DFT results

Crystal & System & Theory & Remark & Result \\
\hline
AlCl on Ru(0001) & cell cross-section 1.02 nm^2 & rev-vdW-DF2 & not checked against measurements; at best metastable in rev-vdW-DF2; a forced packing, past saturation & mean adsorption energy per adsorbate (negative if bound) (13.8 per nm²) -2.08 eV \\
AlF on Rh(211) & cell cross-section 1.07 nm^2 & optB88-vdW//rev-vdW-DF2 & not checked against measurements; the surface itself rearranges & mean adsorption energy per adsorbate (negative if bound) (16.9 per nm²) -3.23 eV \\